First-principles data

low-density amorphous InGaZnO<sub>4</sub> (5.53 g/cm³), O atom (bonded to 2 In and 1 Ga; 3.90 Å from the defect) at interstitial H (charge -1; as H on metal; nearest metals Zn at 1.7 Å, In at 1.9 Å, Zn at 3.0 Å, Ga at 3.3 Å and Ga at 3.5 Å) / r2SCAN meta-GGA (remark: such values missed their lab check; a learned potential made the glass; usually not the lowest form at this charge) / C_Q(¹⁷O) 5.08 MHz / η (EFG) 0.23
amorphous In-Ga-Zn oxide (In:Ga:Zn = 3:1:2), Ga atom (bonded to 4 O; 2.43 Å from the defect) at interstitial H (charge +1; as a hydroxyl; nearest metals Ga at 2.4 Å, In at 2.6 Å, In at 2.6 Å, Zn at 2.7 Å and In at 2.8 Å) / LAK on r2SCAN geometries (remark: such values missed their lab check; a learned potential made the glass) / nuclear quadrupole coupling constant C_Q of ⁷¹Ga -10.1 MHz
Mo adatom on freestanding monolayer 2H-MoS<sub>2</sub> under 4% biaxial tensile strain / HSE06 hybrid DFT (remark: depends on the cell's size; the same atoms are lower as another defect; not checked against measurements) / E<sub>f</sub>(q = 0), μ_Mo = μ(bcc Mo) 3.92 eV / formation energy in charge state 0 with the chemical potentials at the Mo-rich limit 3.92 eV / formation energy in charge state 0 with the chemical potentials at the S-rich limit 6.69 eV
CH<sub>3</sub>NCNCH<sub>3</sub>* → CH<sub>3</sub>NCNCH<sub>2</sub>* + H* on the Si-terminated CoSi<sub>2</sub>(111) surface / rev-vdW-DF2 (remark: this method missed its lab check) / activation energy from the adsorbed reactant 1.60 eV / E<sub>TS</sub> − E(gas-phase reactant) -0.85 eV
EtOH adsorbed on bare Si(100), with buckled dimers (p(2×2)), associative (non-dissociative) adsorption at 0.85 nm⁻² / r2SCAN+rVV10 / surface distortion energy 0.16 eV / molecular deformation energy on adsorption 0.08 eV / interaction energy of the deformed adsorbate and surface -1.56 eV / adsorption energy contribution from nonlocal vdW correlation -0.22 eV
one Mo atom on free-standing pristine monolayer 1H-WSe2, at 6% biaxial tension, at its deepest site / r2SCAN+rVV10 / vertical distance from the sheet midplane 0.00 Å / Bader charge of Mo 0.87 e / Hirshfeld magnetic moment of Mo 0.00 μ_B / net magnetic moment (spin) 0 μ_B / nearest-neighbor Mo–Se distance 2.56 Å / nearest-neighbor Mo–W distance 2.62 Å
amorphous mixed oxide of indium, gallium and zinc in the atomic proportions 1:1:2, O atom (bonded to 1 In, 2 Ga and 1 Zn; to 2 Ga and 2 Zn without the defect; 2.83 Å from the defect) at interstitial H (charge -1; as a hydroxyl; nearest metals Zn at 2.4 Å, Ga at 2.6 Å, Ga at 2.7 Å, Zn at 3.0 Å and Ga at 3.0 Å) / LAK on r2SCAN geometries (remark: such values missed their lab check; a learned potential made the glass; metals trap two of the electrons, and in HSE06 such forms are almost never as stable as charge +1) / C_Q(¹⁷O) 3.37 MHz
gaseous Ta(O)H, name: hydridooxotantalum / ωB97X-D3(BJ) (remark: a ground state's spin is unsure) / harmonic wave number ν̃ of vibration 1 of 3 in order of increasing energy 549 cm-1 / harmonic wave number ν̃ of vibration 2 of 3 in order of increasing energy 1041 cm-1 / harmonic wave number ν̃ of vibration 3 of 3 in order of increasing energy 1833 cm-1
In-Ga-O in the amorphous phase (In:Ga at. ratio 1:1), Ga atom (neighbours O at 1.87, 1.88 and 1.91 Å; nearest metal Ga at 3.19 Å; 1.82 Å from the defect) with the most spin in its sphere at an O vacancy (charge +1; the missing O was bonded to 3 In and 1 Ga; nearest metals Ga at 1.8 Å, In at 2.3 Å, In at 2.6 Å, In at 2.7 Å and Ga at 3.6 Å) / HSE06 on r2SCAN geometries (remark: a learned potential made the glass; this form is never the stable one in HSE06) / l = 0 component of the spin population in the atom's PAW augmentation sphere 0.124 electrons / atomic p spin population (PAW sphere) 0.099 electrons / spin-up minus spin-down d occupation in the atom's PAW sphere 0.009 electrons
tungsten cluster (n = 6) on a bare TaC(100) substrate, best structure from the search, no reaction with the substrate / r2SCAN+rVV10 (remark: this method missed its lab check; a larger cell may hold a lower, longer shape; the program warned about an electronic state) / energy cost of splitting off one atom as an isolated adatom 2.38 eV
amorphous SiO2 with 4.1 OH per nm², bis(ethylbenzene)molybdenum adsorbed on a full inhibitor layer of acetic acid (bound by AcOH + OH* → C2H3O2* + H2O; 3.4 per nm²), less one molecule per cell,, 1.45 nm² cell / r2SCAN+rVV10 (remark: not checked against measurements; a structure isn't fully relaxed; one patch of a glass that a learned potential made; the slab has a lower form) / molecular adsorption energy (negative if bound) -0.67 eV
cyclo[C(CC)CCHCHCHCH]_ad + O_ad → cyclo[C(CC)CCCHCHCH]_ad + OH_ad on the (10-15) surface of Ru / RPBE//rev-vdW-DF2 (remark: not checked against measurements) / reaction energy for separately adsorbed reactants and products 0.38 eV
aqueous cleavage of the Hf-O bond of Hf(OH)3-OZr(OH)3 (a cluster model of doped or mixed HfO2) by water, hydrolysis in pure water, 3 additional explicit water molecules / LC-ωPBE-D3(BJ)/SMD//B3LYP-D4 (remark: this method missed its lab check; the metal has fewer neighbors than in many solids, so may react far more easily than its film; the metal may hold too few waters; ωB97M-V's barriers on metals are below measured ones; forms with a further bridge, which can be much lower, were left out) / Gibbs free energy barrier at 25 °C (largest rise from the reactants or any preceding minimum) 59.9 kJ/mol / log10 of the Eyring rate constant per bond (s⁻¹) in pure water at 25 °C 2.3
zirconium–niobium neutral-atom pair in isolation, pair energy minus the sum of the isolated-atom energies, lowest state found / scalar-relativistic MP2 (remark: not checked against measurements; less sure, as one determinant describes the pair poorly; far from CCSD(T), as second order isn't enough) / E<sub>int</sub> at R = 2 Å -4.875 eV
gas-phase ion-pair formation e⁻ + CH2(SiMe3)2 → (CH3)2SiCH2Si(CH3)3⁺ (rearranged) + CH3⁻ + e⁻, parent molecule: bis(trimethylsilyl)methane / B2GP-PLYP-D3(BJ)//ωB97X-D3(BJ) (remark: not checked against measurements) / thermochemical threshold E<sub>th</sub>(0 K) 9.61 eV
amorphous HfO<sub>2</sub> MIM capacitor with Ru(0001) electrodes, O atom (bonded to 4 Hf at 2.05 to 2.69 Å; 2.1 Å from the defect's centre; 3.4 Å into the amorphous HfO2 from the electrode's outer plane) at an O vacancy (2.2 Å into the amorphous HfO2 from the electrode's outer plane) in a stack / LAK ΔSCF on r2SCAN geometries (remark: atoms' shifts narrowly missed their lab check; one small model of the interface; the stack has a lower, rebuilt form; includes a wider rearrangement of the stack; the shift's zero is unsure by a few tenths of an eV) / O 1s XPS chemical shift from the mean binding energy 3–5.5 Å from the metal electrode in defect-free amorphous HfO<sub>2</sub> -0.06 eV
selenium–mercury neutral-atom pair in isolation, lowest state found, E<sub>int</sub>/V<sub>nn</sub>, with V<sub>nn</sub> the nuclear repulsion energy / scalar-relativistic r2SCAN (remark: not checked against measurements) / φ(r = 1.4 Å) 0.00129 / φ(r = 1.5 Å) 0.000870 / φ(r = 1.6 Å) 0.000574 / φ(r = 1.8 Å) 0.000220 / φ(r = 2 Å) 5.44e-05 / φ(r = 2.2 Å) -9.68e-06
amorphous In-Ga-Zn oxide (In:Ga:Zn = 10:1:1), 105 O atoms, defect-free, quenched sample 2 / r2SCAN meta-GGA (remark: not checked against measurements; a learned potential made the glass) / initial-state O 1s XPS shift (std. dev. over atoms) 0.34 eV / most negative O 1s core-level binding-energy shift from the average (initial-state approximation) -0.85 eV / max. initial-state O 1s BE shift (vs. the mean of these O atoms) 1.03 eV
ZrO<sub>2</sub> (Pca2₁) doped with Si at 6.25% of the cation sublattice, -2% biaxial strain relative to the polar phase's (111) plane, lowest-energy orientation for this phase, one Zr<sub>30</sub>Si<sub>2</sub>O<sub>64</sub> SQS cell / r2SCAN+rVV10 (remark: the best-oriented polar phase is strongly distorted) / Si effective coordination number 4.9 / average bond length l<sub>av</sub> of Si 1.734 Å / Zr effective coordination number 6.4 / average bond length l<sub>av</sub> of Zr 2.119 Å / O effective coordination number 3.0 / average bond length l<sub>av</sub> of O 2.074 Å
Cu(C<sub>2</sub>H<sub>4</sub>)(g) dissociating to Cu(g) and C<sub>2</sub>H<sub>4</sub>(g) / CCSD(T)//ωB97X-D3(BJ) (remark: not checked against measurements) / energy required to break the bond at T = 0 K 0.27 eV
the reaction NbBr2* + H* → NbBr* + HBr* on Si-terminated NbSi2(10-12) / harmonic transition-state theory on r2SCAN+rVV10//rev-vdW-DF2 (remark: the same calculation in rev-vdW-DF2 missed its lab check on barriers) / log10 of the site-normalized backward rate constant in s⁻¹ at unit coverages, 300 °C 11.9
CrB-type YGe, r2SCAN-relaxed structure, c < a < b / LAK + Boltzmann transport with a constant mean free path (remark: the same calculation in r2SCAN missed its lab check; so anisotropic that a polycrystal's value can lie far from the mean) / Hall carrier density at 295 K from the absolute value of the average Hall coefficient 2.22 ×10²² cm⁻³ / μ<sub>H</sub>/λ at 295 K (mean free path λ in nm) 1.53 cm²/(V s)
alpha-Al2O3 (space group R-3c), Sc on Al's site / DD-RSH-CAM (remark: less sure for a partly filled d or f shell; the host's gap may be too wide) / acceptor level (0/1−) above E<sub>v</sub> 8.99 eV / acceptor level (0/1−) below E<sub>c</sub> 0.99 eV / double acceptor level (1−/2−) above E<sub>v</sub> 9.62 eV / double acceptor level (1−/2−) below E<sub>c</sub> 0.36 eV
MgO (space group Fm-3m), Zn on Mg's site, charge 0, atom: O with 5 Mg at 2.08 to 2.10 Å and 1 Zn at 2.13 Å, 2.1 Å from the defect / HSE06 ΔSCF on r2SCAN geometries (remark: such values missed their lab check) / O 1s BE shift vs. pristine crystal -0.02 eV